First-principles data

With RPBE + transition-state theory with a kT/h prefactor, we obtain for regular network In-O bond near the interface of a-InGaZn4O7 with an a-Al2O3 overlayer (2.0 Å into the amorphous InGaZn4O7 from interface 2, total charge 0, reaction: among the atoms of In-O + HF, a step that breaks In-O, Zn-F, Zn-O, Zn-O, O-H and Al-O and forms In-F, Zn-O, Zn-O, Zn-F, O-Al, Al-O and O-H) (remark: one path at one site in one model; a more direct path may be much lower; not checked against measurements) a log10(k_rev/s⁻¹) with zero-point energy correction at 125 °C of 6.8 and a log10(k_rev/s⁻¹) with zero-point energy correction at 400 °C of 9.5.
With ωB97M-V with measured sublimation enthalpies, we obtain for the reaction Ru(tmm)(CO)3(g) + 3 H2(g) → Ru(s) + C2H4(g) + 3 CO(g) + 2 CH4(g) (tmm: trimethylenemethane) (remark: this method missed its lab check) a reaction enthalpy at 298 K of -1.03 eV.
Calculations on the Pt(CH3C(O)CHC(CH2)O) surface species on the (111) facet of Pt with rev-vdW-DF2 yield a shortest Pt-Pt bond length at the adsorbate/surface interface of 2.53 Å, a shortest C-Pt distance (adsorbate C, surface Pt) of 2.11 Å, a longest intra-adsorbate C-C bond length of 1.50 Å, a maximum Pt-O bond length within the adsorbate of 2.16 Å and a maximum C-O bond length within the adsorbate of 1.27 Å.
With transition-state theory on ωB97M-V//r²SCAN+rVV10, we obtain for the reaction [CHO2]* + HfCl4 → Cl* + [CHO2]HfCl3 at a full inhibitor layer of HCOOH (bound by HCOOH + NH2* → CHO2* + NH3; 4.3 per nm²) on amorphous Si3N4 with 4.3 NH2 and 4.3 NH per nm² (1.16 nm² cell, gas at 10 Pa) (remark: not checked against measurements; its edge-sharing tetrahedra may be unusually reactive; one patch of a glass that a learned potential made; the slab has a lower form; with estimated vibrations) a log10 of the rate constant from the adsorbed state in s⁻¹ at 250 °C of -9.2.
With r²SCAN+rVV10//rev-vdW-DF2, we obtain for the reaction AlCl3* → AlCl2* + Cl* on Rh(111) (remark: this method puts whole depositions too far uphill; the slab's lower magnetic state isn't used) an energy of reaction with all species adsorbed separately of -0.26 eV.
With HSE06 on r²SCAN geometries, we obtain for an O atom (bonded to 2 In and 1 Ga; 3.48 Å from the defect) at interstitial H (charge +1; as a hydroxyl; nearest metals Zn at 2.6 Å, In at 2.6 Å, In at 2.6 Å, Zn at 3.0 Å and Ga at 3.0 Å) in amorphous In-Ga-Zn-O (In:Ga:Zn = 2:1:1) (remark: such values missed their lab check; a learned potential made the glass) a ¹⁷O quadrupolar coupling constant C_Q of 5.31 MHz.
With LAK on r²SCAN geometries, we obtain for an O atom (bonded to 1 In, 1 Ga and 1 Zn; 3.02 Å from the defect) at interstitial H (charge -1; as H on metal; nearest metals Zn at 1.7 Å, Zn at 1.8 Å, Ga at 2.2 Å, Zn at 2.9 Å and Zn at 3.1 Å) in amorphous In-Ga-Zn-O (In:Ga:Zn = 1:1:2) (remark: such values missed their lab check; a learned potential made the glass; usually not the lowest form at this charge; includes a lasting rearrangement of the glass) a ¹⁷O quadrupolar coupling constant C_Q of 4.80 MHz.
With transition-state theory with Eckart tunneling on PBE0-D3(BJ)//ωB97X-D3(BJ), we obtain for the gas-phase oxidative addition Ru(C2H5)Cp(CO) + NH3 → RuH(C2H5)(NH2)Cp(CO) (remark: the same calculation in ωB97M-V missed its lab check on rates; may be far slower at low pressure) a log10 k at 100 °C (high-pressure limit, k in cm³ molecule⁻¹ s⁻¹) of -27.5, a log10 k at 200 °C (high-pressure limit, k in cm³ molecule⁻¹ s⁻¹) of -24.5, a log10 k at 300 °C (high-pressure limit, k in cm³ molecule⁻¹ s⁻¹) of -22.5 and a log10 k at 400 °C (high-pressure limit, k in cm³ molecule⁻¹ s⁻¹) of -21.1.
Calculations on the reaction CHC(C)O* + O* → CC(C)O* + OH* on the Mo(111) surface with RPBE//rev-vdW-DF2 yield an activation energy E_a (reference: reactants adsorbed separately) of 1.58 eV.
With r²SCAN, we obtain for the Ni-O pair (Ni on Cu's site and interstitial O) in Cu [Fm-3m] (108-site supercell, 4.03 Å apart, sharing 1 host neighbour, O beside 6 Cu) a nearest O–Cu separation of 1.97 Å.
Calculations on the aqueous cleavage of the P-O bond of [PH(O)2-OCH2CH3]⁻ by OH⁻ (3 further explicit waters, etchant at 1 mol/L, associative path) with PBE0-D3(BJ)/SMD//B3LYP-D4 (remark: this method missed its lab check; continuum solvation is poor at so high a charge) yield a complexation free energy at 25 °C (reactant complex minus separated reactants) of 27.2 kJ/mol, a G(adduct intermediate) − G(separated reactants) at 25 °C of 121.4 kJ/mol and a ΔG_PC relative to isolated reactants (T = 25 °C) of -21.7 kJ/mol.
With PBE0-D3(BJ)//ωB97X-D3(BJ), we obtain for the gas-phase dissociation ZnMe(NSi2H6) → ZnMe + NSi2H6 (remark: not checked against measurements) a bond dissociation energy at 0 K of 3.93 eV.
Calculations on the reaction Si3H8 → SiH2(SiH3)* + SiH3* on bare Si(100) slab with buckled Si–Si dimers in p(2×2) periodicity (supercell area of 1.18 nm²) with rev-vdW-DF2//r²SCAN+rVV10 (remark: not checked against measurements) yield an E(adsorbed products) − E(separated reactants) of -2.60 eV.
Calculations on gaseous ZrCl(OMe)2 (name: chlorodimethoxozirconium) with ωB97M-V//ωB97X-D3(BJ) yield a Zr 4d contribution to the orbital from which the electron is removed in vertical ionisation of 65 %, a Zr 5s contribution to the orbital from which the electron is removed in vertical ionisation of 31 %, an ionized-orbital character not attributable to occupied free-atom shells (vertical ionization) of 4 % and a root-mean-square radius of the orbital emptied on vertical ionisation of 1.6 Å.
Calculations on TiAl thermal ALD (TiBr4 → AlCl3 → H2) on Al-terminated gamma-TiAl(110) (doses: 10 Pa for 2 s then 100 Pa for 10 s then 100 Pa for 10 s, with 5 s purges) with a mean-field microkinetic model on rev-vdW-DF2 (worse than guessing on published processes) (remark: this model missed its lab check; saturation is unsure, as dense layers rebuild the surface; no growth of TiAl; that may be false, as this functional puts deposition too far uphill) yield a net Al growth per cycle at 200 °C of -0.018 atoms/nm² and a net Ti growth per cycle at 200 °C of -0.018 atoms/nm².
Calculations on the C vacancy neighboring substitutional P on the Si site in 4H-carborundum (4H polytype, charge +2, spin 1/2, on the quasi-cubic site of C and the quasi-cubic site of Si, about C3v symmetry, nucleus: Si with 3 C at 1.85 to 1.86 Å, 3.25 Å from the atom with the most spin, mean of 3 alike) with DD-PBE0 on HSE06 geometries (remark: the isotropic part lacks core polarization) yield a ²⁹Si isotropic hyperfine coupling constant of -41.6 MHz and an A_dip(²⁹Si) (A∥ = A_iso + 2A_dip) of -7.22 MHz.
With GGA-PBEsol, we obtain for Hf0.5Zr0.5O2 in the antipolar Pbca structure with a cation-site Ce doping level of 6.25% (coherent with the (001) plane of the polar phase at +2% biaxial strain, in its own most stable orientation, one SQS supercell (Hf15Zr15Ce2O64)) (remark: not checked against measurements) an energy above the polar Pca2_1 film of -15.0 meV per formula unit.
With r²SCAN+rVV10, we obtain for HfO2 (polar orthorhombic Pca2₁) doped with Ca on 3.12% of the cation sublattice and charge-balanced by vacancies on 1.56% of O sites (Hf31CaO63 SQS (one configuration), (111) film strained biaxially by -1%, collective polarization reversal, o-t-o path) (remark: not checked against measurements) a ferroelectric switching barrier of 69.9 meV per formula unit, a ΔE between final and initial polarization states, E_final − E_initial, with dopants kept on their original sites of 20.6 meV per formula unit, a P_s = ΔP/2 along the c axis of 51.3 μC cm⁻² and an out-of-plane spontaneous polarization of 30.2 μC cm⁻².
With transition-state theory on ωB97M-V//r²SCAN+rVV10, we obtain for HfCl4 adsorbed on a full inhibitor layer of ethanol (bound by EtOH + OH* → C2H5O* + H2O; 5.9 per nm²) on amorphous HfO2 with 6.7 OH per nm² (1.19 nm² cell) (remark: not checked against measurements; one patch of a glass that a learned potential made; with estimated vibrations) an Arrhenius activation energy for molecular desorption (250 °C) of 0.52 eV, a log10 of the rate coefficient for molecular desorption in s⁻¹ at 150 °C of 10.2, a log10 of the rate coefficient for molecular desorption in s⁻¹ at 250 °C of 11.4 and a log10 of the rate coefficient for molecular desorption in s⁻¹ at 350 °C of 12.2.
With r²SCAN + T-matrix and Boltzmann transport, we obtain for substitutional Fe on the Ga site in beta-gallium sesquioxide (octahedral Ga site, charge +2, 3 unpaired electrons, no free-carrier scattering, 1e20 defects/cm³) (remark: this method missed its lab check on dopants that give free carriers; the defect's scattering is probably a little low; leaves out scattering by the defect's spin or reorientation; the change in the bonds probably reaches beyond the atoms calculated) a mean defect-induced phonon scattering rate at 1.5 THz of 2.5 ns⁻¹, a mean defect-induced phonon scattering rate at 2 THz of 8.6 ns⁻¹, a mean defect-induced phonon scattering rate at 3 THz of 35 ns⁻¹, a mean defect-induced phonon scattering rate at 4 THz of 62 ns⁻¹ and a mean defect-induced phonon scattering rate at 6 THz of 76 ns⁻¹.
Calculations on F on O's site next to a vacancy of O in alpha-Al2O3 [R-3c] (in the lowest form on its migration path) with r²SCAN (remark: the pair may not be bound; a rival form or path lies close; not checked against measurements) yield a lowest eigenvalue of the elastic dipole tensor in charge state +3, with the Fermi level at the VBM (positive for lattice expansion) of -0.1 eV, an elastic dipole tensor, middle principal component, q = +3, E_F at VBM, positive if the defect expands the lattice of 4.2 eV and a largest elastic dipole eigenvalue at charge +3, Fermi energy at the valence-band maximum (positive if the lattice expands) of 27.2 eV.
Calculations on the (11-22) twin boundary in WC-type WC with PBEsol + Landauer transport (remark: the same calculation in r2SCAN missed its lab check on pure metals' clean boundaries) yield an areal resistance of 4.70 fΩ m², a mean electron reflection probability of 58.7 % and a G/A (Landauer) of 0.1248 ×10¹⁵ S/m².
With r²SCAN, we obtain for a Ga atom (bonded to 4 O; 3.45 Å from the defect) at interstitial H (charge -1; as a hydroxyl; nearest metals In at 2.6 Å, In at 2.6 Å, In at 2.8 Å, Zn at 3.1 Å and In at 3.2 Å) in amorphous In-Ga-Zn-O (In:Ga:Zn = 2:2:1) (remark: not checked against measurements; a learned potential made the glass; metals trap two of the electrons, and in HSE06 such forms are almost never as stable as charge +1; includes a lasting rearrangement of the glass; without the cell's charged background, about 0.2 eV higher per unit of positive charge; with the core hole its sign may differ) an initial-state chemical shift of the Ga 1s binding energy from its mean in the defect-free film of -0.17 eV and an initial-state ΔBE(Ga 1s) vs. the same atom without the defect of -0.14 eV.
With PBEsol (partly with r²SCAN force constants) + T-matrix and Boltzmann transport, we obtain for C on Ga's site in zinc-blende GaP [F-43m] (charge +1, no free-carrier scattering, 1e20 defects/cm³) (remark: the same calculation in r2SCAN missed its lab check on dopants that give free carriers) a κ_lat at 300 K with the defects modeled as pure mass disorder of 65.4 W/(m·K).